Computed values

* anti-Ruddlesden-Popper Na$_4$OI$_2$, hole-type charge carriers: r2SCAN + spin-orbit coupling (remark: The holes are so heavy that they may hop rather than move in bands, which the calculation assumes) Seebeck coefficient α for a doping density of 1e+18/cm³ at 900 K 873 μV/K, Seebeck coefficient α for a doping density of 1e+19/cm³ at 900 K 675 μV/K, Seebeck coefficient α for a doping density of 1e+20/cm³ at 900 K 477 μV/K, Seebeck coefficient α for a doping density of 1e+21/cm³ at 900 K 279 μV/K
* AgCuGa2Se4 (I-4): HSE06 + spin-orbit coupling intrinsic carrier concentration at 900 K 8.3e+15 per cm³
* indium gallium aluminum telluride In$_2$GaAlTe$_4$ (C2, #5): HSE06 high-frequency dielectric constant 13.3, index of refraction 3.65, n$_{max}$ − n$_{min}$ 1.026, below-gap reflectance 0.325, optical polarizability 49.9 Å³ per formula unit
* lithium tantalum oxide Li$_5$TaO$_5$ (C2/m, #12), electrons in the conduction band: r2SCAN + spin-orbit coupling Seebeck coefficient α for a doping density of 1e+18/cm³ at 900 K -772 μV/K, Seebeck coefficient α for a doping density of 1e+19/cm³ at 900 K -573 μV/K, Seebeck coefficient α for a doping density of 1e+20/cm³ at 900 K -375 μV/K, Seebeck coefficient α for a doping density of 1e+21/cm³ at 900 K -181 μV/K
* Mn2Fe(PO4)3 (C2/c): r2SCAN+U (remark: without LO-TO splitting) maximum zone-center phonon frequency (no LO-TO splitting) 1210 cm-1
* SnMg$_2$SiAs$_4$ (I$\bar{4}$, #82): r2SCAN+rVV10 √⟨u_c²⟩ of Mg at 298 K 0.124 Å, rms vibrational amplitude of magnesium in a direction perpendicular to c at 298 K 0.115 Å, √⟨u_c²⟩ of Sn at 298 K 0.097 Å, rms vibrational amplitude of tin in a direction perpendicular to c at 298 K 0.101 Å, √⟨u_c²⟩ of Si at 298 K 0.092 Å, rms vibrational amplitude of silicon in a direction perpendicular to c at 298 K 0.095 Å
* Ca2MgAl2Si3O12 (P1), holes: HSE06 + spin-orbit coupling (remark: The holes are so heavy that they may hop rather than move in bands, which the calculation assumes) Seebeck coefficient α for a doping density of 1e+18/cm³ at 300 K 806 μV/K, Seebeck coefficient α for a doping density of 1e+19/cm³ at 300 K 608 μV/K, Seebeck coefficient α for a doping density of 1e+20/cm³ at 300 K 409 μV/K, Seebeck coefficient α for a doping density of 1e+21/cm³ at 300 K 208 μV/K
* palmierite-type barium phosphate, at 300 K: r²SCAN median mean free path of heat carriers 15 nm, median v$_g$ of heat-carrying phonons 2.5 km s⁻¹, median phonon lifetime (heat-carrying modes) 6.1 ps
* LaCuW2O8 (P-1), holes: r2SCAN + spin-orbit coupling (remark: The undoped crystal's own electrons and holes change the coefficient by 10 μV/K or more up to 10¹⁸ per cm³ at 900 K, and the second set's often at heavier doping and lower temperature too. Those values hang on the gap, and on giving electrons and holes the same relaxation time. r2SCAN usually makes a gap too narrow. HSE06 gives these bands a gap of 2.63 eV) Seebeck coefficient α for a doping density of 1e+18/cm³ at 600 K 756 μV/K, Seebeck coefficient α for a doping density of 1e+19/cm³ at 600 K 558 μV/K, Seebeck coefficient α for a doping density of 1e+20/cm³ at 600 K 360 μV/K, Seebeck coefficient α for a doping density of 1e+21/cm³ at 600 K 163 μV/K
* CuBaTeF (P4/nmm, #129), electrons in the conduction band: HSE06 + spin-orbit coupling Seebeck coefficient α for a doping density of 1e+18/cm³ at 600 K -468 μV/K, Seebeck coefficient α for a doping density of 1e+19/cm³ at 600 K -273 μV/K, Seebeck coefficient α for a doping density of 1e+20/cm³ at 600 K -105 μV/K
* Ca3Si2As4 (C2/c), at 300 K: r²SCAN cubic anharmonic force as a percentage of the harmonic force at classical thermal displacements 19, four-phonon share of heat-carrying phonon scattering in per cent 7, percentage contribution of tunneling to thermal conductivity 5
* 3R-molybdenum ditelluride: r2SCAN+rVV10 total-energy difference E(nonpolar reference) − E(polar) 169 meV/atom
* VP$_2$O$_7$ (P2$_1$, #4), at 300 K: r2SCAN+U phonon thermal conductivity (κ$_{ph}$) 3.3 W/m·K, lattice thermal conductivity κ$_{pure}$ of isotopically pure material 3.3 W/m·K, κ$_{ph}$ with boundary scattering for 100 nm grains 2.7 W/m·K, phonon thermal diffusivity 1.6 mm²/s, volumetric specific heat at constant volume 2.05 MJ/(m³ K), anharmonic phonon linewidth as a percentage of phonon frequency (weighted by heat capacity) 1.8
* Cd$_2$TeS (I$\bar{4}$2d, #122): r2SCAN + spin-orbit coupling Seebeck coefficient α at 600 K without doping -715 μV/K, Seebeck coefficient α at 900 K without doping -488 μV/K
* platinum disulfide (R$\bar{3}$m, #166): HSE06 + spin-orbit coupling a-axis Seebeck coefficient α$_a$ (undoped, T = 900 K) -495 μV/K, Seebeck tensor component S$_{cc}$ at 900 K without doping -602 μV/K
* BaPF$_7$ (P$\bar{1}$, #2), hole-type charge carriers: HSE06 + spin-orbit coupling Seebeck coefficient α for a doping density of 1e+18/cm³ at 300 K 718 μV/K, Seebeck coefficient α for a doping density of 1e+19/cm³ at 300 K 520 μV/K, Seebeck coefficient α for a doping density of 1e+20/cm³ at 300 K 320 μV/K, Seebeck coefficient α for a doping density of 1e+21/cm³ at 300 K 107 μV/K
* indium gallium nitride InGa$_2$N$_3$ (Cmc2$_1$, #36): r²SCAN (remark: without LO-TO splitting) maximum zone-center phonon frequency (no LO-TO splitting) 669 cm-1
* Sm2US5 (Pnma), at 300 K: r²SCAN cubic anharmonic force as a percentage of the harmonic force at classical thermal displacements 17, four-phonon share of heat-carrying phonon scattering in per cent 3, percentage contribution of tunneling to thermal conductivity 12
* samarium rhodium oxide SmRhO$_3$ (Pnma, #62): r²SCAN mean force-constant self-term for Sm 216 N/m, mean force-constant self-term for Rh 442 N/m, mean force-constant self-term for O 199 N/m
* scandium gallium nitride ScGa$_7$N$_8$ (Cm, #8): r²SCAN a-axis CTE at 300 K 3.4 ppm/K, linear thermal expansion coefficient α$_b$ at 300 K 3.9 ppm/K, c-axis CTE at 300 K 3.8 ppm/K
* CaPO$_3$ (P2$_1$/c, #14): r²SCAN rms displacement of Ca along the a axis at 298 K 0.086 Å, r.m.s. amplitude of vibration of calcium parallel to the b axis at 298 K 0.110 Å, √⟨u_c²⟩ of Ca at 298 K 0.098 Å, rms displacement of P along the a axis at 298 K 0.078 Å, r.m.s. amplitude of vibration of phosphorus parallel to the b axis at 298 K 0.106 Å, √⟨u_c²⟩ of P at 298 K 0.088 Å
* manganese palladium oxide Mn$_3$PdO$_8$ (R$\bar{3}$m, #166), at 600 K: r2SCAN+U+rVV10 median group speed of heat-carrying modes in the direction of poorest heat conduction 1.5 km s⁻¹, median relaxation time τ of the heat carriers in the most thermally resistive direction 19 ps
* Lu2GeO5 (C2/c): r²SCAN 1D u$_{rms}$(Lu) at 0 K 0.030 Å, 1D u$_{rms}$(Ge) at 0 K 0.034 Å, 1D u$_{rms}$(O) at 0 K 0.058 Å
* yttrium scandium nitride YSc$_5$N$_6$ (C2/m, #12), hole-type charge carriers: r2SCAN + spin-orbit coupling (remark: The undoped crystal's own electrons and holes change the coefficient by 10 μV/K or more up to 10¹⁹ per cm³ at 600 K and up to 10²⁰ at 900 K, and the second set's often at heavier doping and lower temperature too. Those values, of which some even have their sign reversed, hang on the gap, and on giving electrons and holes the same relaxation time. r2SCAN usually makes a gap too narrow. HSE06 gives these bands a gap of 0.94 eV) Seebeck coefficient α for a doping density of 1e+18/cm³ at 300 K 491 μV/K, Seebeck coefficient α for a doping density of 1e+19/cm³ at 300 K 299 μV/K, Seebeck coefficient α for a doping density of 1e+20/cm³ at 300 K 131 μV/K, Seebeck coefficient α for a doping density of 1e+21/cm³ at 300 K 35 μV/K